formula & symmetry & system & method & remark & principal ¹⁷⁷Hf hyperfine value (smallest in size) [MHz] & principal ¹⁷⁷Hf hyperfine value (middle in size) [MHz] & principal ¹⁷⁷Hf hyperfine value (largest in size) [MHz] \\
\hline
polar orthorhombic hafnium dioxide & Pca2₁ & Ti_Hf, charge +2, spin 1, about C1 symmetry, nucleus: Hf with 7 O at 2.09 to 2.21 Å, 2.17 Å from the atom with the most spin & DFT-HSE06 & hardly checked against measurements for such a metal; a lower, rearranged state exists; the electron may be partly the host's own; the isotropic part lacks core polarization & -9.22 & -9.60 & -10.6 \\